With PBEsol, we obtain for a Br dopant on a Cl site (Br_Cl) in SrHOCl (P6_3mc) (1 out of 8) a calculated largest spacing between adjacent energy levels near the Fermi level of 4.865 eV and a calculated HOMO-LUMO energy gap ΔE_HL of 4.865 eV.
With HSE12s, we obtain for a Ti dopant on a Nb site (Ti_Nb) (next to 3 C and 3 N) in Zr3Nb2CN4 (Cm) (1 out of 6) a DOS within ~0.4 eV of E_F of 0.295 states/eV per atom.
With SCAN+rVV10, we obtain for PuRh3(111) surface (Pm-3m) (film 6.8 angstroms in thickness) an E_vac − E_F of 4.02 eV.
Calculations on BaSr2LaIn4 (I4/mmm) with HSE06 yield a calculated VBM–CBM gap of 0.00 eV.
Calculations on GaAlSSe2(010) surface (Cc) (film 5.7 angstroms in thickness) with HSE06 yield a calculated VBM–CBM gap of 2.68 eV.
With PBEsol, we obtain for Mn substituting for Si in orthorhombic SiSe2 (Ibam) (1 in 12) (remark: doubtful: it includes the strain energy of another functional's geometry) a substitutional energy of 0.94 eV.
With HSE06, we obtain for a P dopant on an O site (P_O) in SrRu2O6 (P-31m) (1 out of 18) a calculated HOMO-LUMO energy gap ΔE_HL of 0.000 eV.
With BEEF-vdW, we obtain for a Ni dopant on a Cu site (Ni_Cu) (next to 4 Al and 8 Cu) in Cu5Al4 (I4/mmm) (1 out of 15) (remark: doubtful: it includes the strain energy of another functional's geometry) a substitutional energy of -0.72 eV.